First-principles data

With HSE06-D3(BJ)//r2SCAN+rVV10 with a CCSD(T) cluster correction, we obtain for the etch step (*Ge)(*Si)GeCl2 + HCl(g) → (*Ge)GeCl3 + *SiH (HCl breaking the Ge-Si back bond; once the site has reacted with 1 HCl) on Si$_{0.5}$Ge$_{0.5}$(100)-(2×1):Cl (one Cl per dimer atom) (at the Ge initially bonded to Cl at 2.17 and 2.18 Å, Si at 2.41 Å and Ge at 2.45 Å, breaking its 2.41 Å bond, 1.22 nm² cell) (remark: not checked against measurements; includes the strain of a crowded layer; one random arrangement of the alloy) an E$_{ads}$ of the reactant (negative if bound) of -0.17 eV and a ΔE (separated reactants → product) of -0.26 eV.

Calculations on the reaction O-Co(iPr-amd)* + H2S → O-Co(SH)* + HiPr-amd (co-reactant's ligand exchange; following O-H* + Co(iPr-amd)2 → O-Co(iPr-amd)* + HiPr-amd; the grafted Co is bonded to one O and one OH of the surface; iPr-amd = N,N'-diisopropylacetamidinato) on OH-terminated α-cristobalite SiO$_{2}$(101), 4.9 single SiOH/nm² (surface cell area 1.63 nm²) with RPBE//r2SCAN+rVV10 (remark: not checked against measurements; the reference surface isn't in its lowest form; the reference surface relaxed to a lower form) yield a reactant adsorption energy (negative if bound) of 0.04 eV, a reaction energy from separated reactants to separated products of -0.62 eV, an energy of the separated products relative to the separated reactants, at the best site found of -0.56 eV, an energy change from separated reactants to products still adsorbed on the surface of -0.65 eV and an energy needed to release the adsorbed product into the gas phase of 0.03 eV.

Calculations on the reaction O-H* + Ta(OEt)5 → O-Ta(OEt)4* + EtOH (first ligand exchange) on hydroxylated α-Al$_{2}$O$_{3}$(0001) (15.3 bridging OH nm⁻²) (1.37 nm² surface cell) with rev-vdW-DF2//r2SCAN+rVV10 (remark: not checked against measurements) yield an E$_{ads}$ before reaction (negative = bound) of -1.90 eV, a reaction energy from separated reactants to separated products of -0.42 eV, an E(separated products) − E(separated reactants) at the best site found of -1.14 eV, a relative energy of the adsorbed product state before desorption (separated reactants = 0) of -1.93 eV and an energy change on desorption of the product molecule (adsorbed → gas) of 1.52 eV.

Calculations on the etch step *AsH + HCl(g) → Cl (on 1 In) + *AsH-H (HCl splitting its H-Cl bond; once the site has reacted with 1 HCl) on bare In0.5Ga0.5As(110) (1.46 nm² cell) with r2SCAN+rVV10 (remark: not checked against measurements; the alloy is an ordered stand-in) yield an E$_{ads}$ of the reactant (negative if bound) of -0.81 eV and a ΔE (separated reactants → product) of -0.46 eV.

With rev-vdW-DF2//r2SCAN+rVV10, we obtain for the etch step (*N)SiF3 + H2O(g) → *NH + SiF3(OH)(g) (H2O breaking the last Si-N back bond; once the site has reacted with 2 HF) on amorphous Si3N4 with 4.3 NH2 and 4.3 NH per nm² (at the Si that starts bonded to F at 1.58, F at 1.58, F at 1.58 and N at 1.67 Å, whose 1.67 Å bond breaks, 1.16 nm² cell) (remark: not checked against measurements; one patch of a glass that a learned potential made; one site of one small amorphous model; the surface is metastable, as it has a lower form) an E$_{ads}$ of the reactant (negative if bound) of -0.42 eV.

Calculations on the etch step (*Ge)(*GeH)2Ge(OCH3) + HF(g) → (*Ge)(*GeH)GeF(OCH3) + *GeH2 (HF breaking the Ge-Ge chain bond) on (110)-oriented germanium in which every top surface atom carries one H atom (1.36 nm² supercell) with rev-vdW-DF2//r2SCAN+rVV10 (remark: not checked against measurements) yield an E$_{ads}$ of the reactant (negative if bound) of -0.47 eV, a ΔE (separated reactants → product) of 0.65 eV and a reaction energy from separated reactants to product at the most favorable site found of 0.57 eV.

With rev-vdW-DF2//r2SCAN+rVV10, we obtain for the etch step (*C)3CF + HF(g) → (*C)2CF2 + *CH (HF breaking the C-C back bond) on F-covered diamond(111) at 1 monolayer (F : top C = 1:1) (0.88 nm² supercell) (remark: not checked against measurements) an E$_{ads}$ of the reactant (negative if bound) of -0.08 eV and a ΔE (separated reactants → product) of 8.06 eV.

With HSE06-D3(BJ)//r2SCAN+rVV10, we obtain for the reaction Si-H* + Mg(EtCp)2 → Si-Mg(EtCp)* + EtCpH (ligand exchange on a hydrogen-ended surface) on Si(100)-(2×1):H (one H per dimer atom) (1.18 nm² surface cell) (remark: not checked against measurements) an E$_{ads}$ before reaction (negative = bound) of -0.85 eV, a reaction energy from separated reactants to separated products of 0.31 eV, a relative energy of the adsorbed product state before desorption (separated reactants = 0) of -0.32 eV and an energy change on desorption of the product molecule (adsorbed → gas) of 0.63 eV.

With RPBE//r2SCAN+rVV10, we obtain for the reaction CoCp(CO)2 → Co(C5H5)(CO)* + CO* (dissociative adsorption) on clean TiN(100) (surface cell area 1.16 nm²) (remark: not checked against measurements; its electronic state is in doubt) a reactant adsorption energy (negative if bound) of 0.42 eV and a reaction energy ΔE, separated reactants → product of 0.70 eV.

Calculations on the reaction O-Ti(OiPr)3* + H2O → O-Ti(OH)(OiPr)2* + iPrOH (co-reactant's ligand exchange; following O-H* + Ti(OiPr)4 → O-Ti(OiPr)3* + iPrOH; the grafted Ti is bonded to two O of the surface) on hydroxylated monoclinic HfO$_{2}$($\bar{1}$11) with 2.3×10¹⁴ cm⁻² terminal and 2.3×10¹⁴ cm⁻² bridging OH groups (surface cell area 1.31 nm²) with ωB97M-V//r2SCAN+rVV10 (remark: not checked against measurements) yield a reactant adsorption energy (negative if bound) of -1.28 eV, a reaction energy from separated reactants to separated products of 0.32 eV, an energy change from separated reactants to products still adsorbed on the surface of 0.21 eV and an energy needed to release the adsorbed product into the gas phase of 0.10 eV.

With HSE06-D3(BJ)//r2SCAN+rVV10, we obtain for the ligand transfer F* + SiFCl3 → Cl* + SiF2Cl2, which hands Cl to a top Zr atom (originally bonded to 6 F) on (100) crystal plane of beta-phase ZrF$_{4}$, as a surface (surface unit cell of 1.54 nm²) (remark: not checked against measurements) a reactant adsorption energy before reaction (negative means binding) of -0.70 eV, a reaction energy with products still adsorbed, relative to the separated reactants of -0.57 eV and a reaction energy ΔE = E(separated products) − E(separated reactants), lowest-energy surface structure found of -0.28 eV.

Calculations on the reaction O-Sn(OMe)3* + H2O → O-Sn(OH)(OMe)2* + MeOH (co-reactant's ligand exchange; following O-H* + Sn(OMe)4 → O-Sn(OMe)3* + MeOH; the grafted Sn is bonded to one O and one OH of the surface) on hydroxylated rutile SnO2(110), with 4.7 terminal OH and 4.7 bridging OH per nm² (1.29 nm² surface cell) with RPBE//r2SCAN+rVV10 (remark: not checked against measurements; sensitive to the slab's thickness; the starting surface has a lower form) yield an E$_{ads}$ before reaction (negative = bound) of -0.29 eV, a reaction energy from separated reactants to separated products of -0.15 eV, an E(separated products) − E(separated reactants) at the best site found of -0.18 eV, a relative energy of the adsorbed product state before desorption (separated reactants = 0) of -0.02 eV and an energy change on desorption of the product molecule (adsorbed → gas) of -0.13 eV.

Calculations on the reaction As(CH3)3(g) → As(CH3)2* + CH3* (dissociative adsorption; As(CH3)2 goes to the P atom and CH3 to the Ga atom) at two bonded surface atoms (bare Ga and bare P) on clean GaP(110) (1.25 nm² cell) with RPBE//r2SCAN+rVV10 (remark: not checked against measurements) yield an E$_{ads}$ before reaction (negative = bound) of -0.26 eV and a product energy relative to the isolated reactants of -0.03 eV.

Calculations on the reaction Si2Cl6 → SiCl3* + SiCl3* (dissociative adsorption; SiCl3 = trichlorosilyl) on bare a-InGaZnO$_{4}$ (1.16 nm² surface cell) with RPBE//r2SCAN+rVV10 (remark: not checked against measurements; one patch of a glass that a learned potential made) yield an E$_{ads}$ before reaction (negative = bound) of 0.18 eV, a product energy relative to the isolated reactants of -1.15 eV and a reaction energy from the separated reactants to the product, at the best site found of -1.11 eV.

With r2SCAN+rVV10, we obtain for the reaction NH2* + N2H4 → NHNH2* + NH3 (surface group's replacement) on GaN(10-10), with one NH2 on each top Ga and one H on each top N (0.99 nm² cell) (remark: not checked against measurements) a reactant adsorption energy (negative if bound) of -0.59 eV, a reaction energy from separated reactants to separated products of -0.02 eV, an energy of the separated products relative to the separated reactants, at the best site found of -0.21 eV, an energy change from separated reactants to products still adsorbed on the surface of -0.43 eV and an energy needed to release the adsorbed product into the gas phase of 0.41 eV.

With ωB97M-V//r2SCAN+rVV10, we obtain for the reaction Zn(CH3)2(g) → ZnCH3* + CH3* (dissociative adsorption; ZnCH3 goes to the P atom and CH3 to the In atom) at two top atoms that face each other across a trough (bare In and bare P) on clean (110) face of InP (surface cell area 1.47 nm²) (remark: not checked against measurements) a reactant adsorption energy (negative if bound) of -0.96 eV and a reaction energy ΔE, separated reactants → product of -0.86 eV.